crystal	symmetry	system	theory	magnetic moment [Bohr magnetons per atom]
manganese disulfide	P-3m1, #164	+2.4% biaxial strain in the (0001) plane	MVS	1.00